DFT results

DFT-PBEsol run on Hf3Mo4N7 (C2/m), on the lattice of Hf3V4N7 finished: average DOS within approximately ±0.4 eV of the Fermi level = 0.423 states/eV per atom